DFT results

K2NiF4-type Ca2SiO4, uniaxial strain ε = +2.4% along [110] | B3PW91 | calculated smallest direct gap 7.210 eV
Sc2SnSeS3 [Cm, No. 8] | PET-OMat-S (machine-learned potential) | shear modulus (Hill average) 24.12 GPa | Young's modulus (Hill average) 61.13 GPa | highest zone-centre vibration of the computed cell 310.9 cm⁻¹ | energy of mixing from Sc2SnSe4 and Sc2SnS4 in the C2/m structure -3.169 meV/atom | Poisson's ratio (Hill average) 0.267 | longitudinal speed of sound in a polycrystal 4.544 km/s
Sc3S2 [R-3m, No. 166], +6.75% [11-20]/[0001] shear strain | r2SCAN (remark: without LO-TO splitting) | top optical phonon 362 cm-1
Y2CuZnAs2O2 [P-4m2, No. 115], +0.8% (110) biaxial strain | r²SCAN+D3(BJ) | density of states within about 0.2 eV of the Fermi level 0.179 states/eV per atom | energy relative to the unstrained cell 1.064 meV/atom | mean in-plane stress, positive in tension 1.260 GPa
Ca4BiTe2I [I4/mmm, No. 139] | HSE06 | mean electron mass 0.33 m_e
MoGeSi [I4mm] | TPSS | calculated band gap 0.0 eV
AuCu2Zn [P4/mmm, No. 123] | optB88-vdW | volume 14 Å³/atom
Y2Co2RhGe [C2/m, No. 12] | HSE06 | bulk modulus 134 GPa
InAlSe2Te [Cm, No. 8], +1.6% (001) biaxial strain | r²SCAN+D3(BJ) | energy relative to the unstrained cell 4.939 meV/atom | mean in-plane stress, positive in tension 1.863 GPa
CoV [Pm-3m, No. 221] | r2SCAN | volume 12 Å³/atom
LiCdAs [P63mc, No. 186] | r2SCAN | calculated band gap 0.2 eV
AlBN2 [Pmn21], +1% biaxial strain in the (100) plane | r2SCAN | lattice constant a 2.817 Å | lattice constant b 5.067 Å | lattice constant c 4.563 Å | density 3.356 g/cm³ | mean distance to the nearest neighbour 1.649 Å | shortest distance from N to its first shell of neighbours 1.557 Å
CoNiTe2O2 [P4mm, No. 99] | r2SCAN (remark: doubtful) | volume 18 Å³/atom
BaCu2O2 [I41/amd, No. 141] | PBEsol+U | calculated smallest direct gap 1.708 eV
TiTaZn4 [P4/mmm] | PBEsol+DMFT | largest lasting moment of a d shell in the paramagnet 0.459 μB | largest instantaneous moment of a d shell 1.752 μB | mass enhancement of the quasiparticles 1.374
ZrCu2Ge [P63/mmc, No. 194] | r2SCAN | density of states within about 0.2 eV of the Fermi level 0.131 states/eV per atom
L10 NiPd | PBEsol | volume 13 Å³/atom
ordered Ge0.5Si2.5C [Pmm2, No. 25], uniaxial strain ε = +3.6% along [100] | HSE06 | energy relative to the unstrained cell 13.56 meV/atom | uniaxial stress, positive in tension 7.972 GPa
ordered Hf0.5Zr0.5Au [P4mm, No. 99] | PET-OMAD-S (machine-learned potential) | elastic constant C44 82.34 GPa | Poisson's ratio (Hill average) 0.307 | longitudinal speed of sound in a polycrystal 3.888 km/s | transverse speed of sound in a polycrystal 2.053 km/s | elastic Debye temperature 255.8 K
BaMnAs [P4/nmm, No. 129] | vdW-DF-C09 | density of states within about 0.2 eV of the Fermi level 0.660 states/eV per atom | spin polarisation near the Fermi level -39.48 % | largest spin moment on one atom 2.045 μB
ordered CsBa0.75Sr0.25Bi [I-42m, No. 121] | PBE0+SOC | transverse speed of sound in a polycrystal 1.048 km/s | elastic Debye temperature 91.87 K
TlFeB2O6 [R-3, No. 148] | PBEsol (remark: not the ground state; without LO-TO splitting) | top optical phonon 1193 cm-1
SrPdAl3 [I4mm, No. 107], +2.25% [001]/[110] shear strain | PBEsol (remark: without LO-TO splitting) | top optical phonon 312 cm-1
WPtAu [I4mm, No. 107], in the unit cell of WPtNi | vdW-DF3-opt1 | density of states within about 0.2 eV of the Fermi level 0.448 states/eV per atom | mean Fermi velocity 6.473 10⁵ m/s
ZrZn2Si [P4/mmm, No. 123] | vdW-DF2 | energy of formation -0.2 eV/atom
Mg2CdPd3Zn2 [Immm, No. 71] | PBEsol | bulk modulus 113 GPa
PbSnSSe [P21/m, No. 11] | LDA (remark: doubtful: it includes the strain energy of another functional's geometry) | energy of formation -0.5 eV/atom
MgLa2SiO6 [I4/m], +2.4% biaxial strain in the (001) plane | r2SCAN | calculated smallest direct gap 4.278 eV
W2Nb [Cmcm, No. 63], -2.4% (100) biaxial strain | r2SCAN | density of states within about 0.2 eV of the Fermi level 0.403 states/eV per atom | energy relative to the unstrained cell 31.31 meV/atom | mean in-plane stress, positive in tension -12.80 GPa
Rh2In3 [P-3m1, No. 164], uniaxial strain ε = -1.6% along [0001] | r2SCAN | density of states within about 0.2 eV of the Fermi level 0.623 states/eV per atom | energy relative to the unstrained cell 3.095 meV/atom | uniaxial stress, positive in tension -3.394 GPa
Cu2AgSbTe4 [C2/m, No. 12] | PBEsol | density of states within about 0.4 eV of the Fermi level 0.392 states/eV per atom | highest zone-centre vibration of the computed cell 213.9 cm⁻¹
ZnCP2 [R-3m] | RPA@r²SCAN | energy of formation 0.6 eV/atom